DFT results

- amorphous InGaZnO4 with 6.9 OH per nm², surface Ga atom (bonded to 5 O; 4.4 Å below the adsorbate-free surface's top heavy atom) beside the adsorbed product of the step O-AlMeCl* + H2O → O-AlCl(OH)* + CH4 (earlier: AlMe2Cl monomer binds at O-H and loses Me as CH4), coverage 0.86 per nm²: HSE06 ΔSCF on r²SCAN+rVV10 geometries (remark: its lab check passed, but had no case like this; one small patch, and a learned potential made the glass; the surface is metastable, as it has a lower form; the product may have lower forms) gallium 2p3/2 core-electron binding energy shift (ΔCEBE) from the same level in the substrate 0.29 eV